Computed values

Compound  Space group  Case  Method  Formation energy [eV]
monoclinic Na2CuF4  P21/c  neutral F vacancy (3-fold site), 28-atom cell, from the pure elements  SevenNet-0 (machine-learned potential)  2.88
Be4NiSi  F-43m  neutral Be vacancy, 24-atom cell, from the pure elements  PET-OMat-S (machine-learned potential)  0.19